According to DFT (r2SCAN), a (100)-oriented Zr₈N₅ surface (P4̄m2, tetragonal) has a specific surface energy of 1.66 J/m2.

According to DFT (r2SCAN), Mn₄NdSi₂ (Cmmm, orthorhombic) has a K_0 of 83 GPa.

According to DFT (r2SCAN), Sn₂CuCoZr₂ (P3m1, trigonal) has a ρ_calc of 8.04 g/cm3, a decomposition energy ΔE_d (compound minus competing phases) of -17 meV per atom, an E_coh of 4.89 eV atom⁻¹ and a density of states at the Fermi energy of 0.08 per eV per atom.

According to BEEF-vdW, on RPBE's structures, the (0001) surface of Ti2In2N (R-3m) has an E_ads(O) from BEEF-vdW of 0.13 eV.